DFT results

Within HSE06 hybrid DFT, an N vacancy near the heterointerface of Al₀.₅Ga₀.₅N grown pseudomorphically on GaN(0001) (6.0 Å into the Al0.5Ga0.5N from interface 1, the Ga face, (0001), of GaN against Al0.5Ga0.5N, at a site bonded to 2 Al + 2 Ga) (remark: one site in one model; a metastable level; this method missed its lab check) is found to have a (+2/+1) charge transition level above the VBM of Al₀.₅Ga₀.₅N of 0.83 eV and a distance below the Al₀.₅Ga₀.₅N CBM of the Fermi level at which charge states +2 and +1 have equal formation energy of 3.32 eV.